Computed values

When a C atom (in a molecule with no bond to the surface; bonded to 3 H and Ga; C-Ga 1.96 Å) of intact adsorbed GaMe3 on amorphous SiO2 with a surface OH density of 4.1 nm⁻² (0.69 nm⁻² coverage) is calculated with r2SCAN ΔSCF on r2SCAN+rVV10 geometries (remark: its lab check passed, but had no case like this; one small patch, and a learned potential made the glass; the surface is metastable, as it has a lower form), the core-level C 1s binding energy (from the vacuum level of the adsorbate-free surface, calibrated to one measured line) is 288.77 eV.